According to PET-OMAD-S+D3(BJ) (machine-learned potential), CsSnBiI5Br (space group Cc) (remark: doubtful: the cell and its end members may not have kept one structure) has a formation energy referenced to the P-31c phases of CsSnBiBr6 and CsSnBiI6 of -43.47 meV/atom.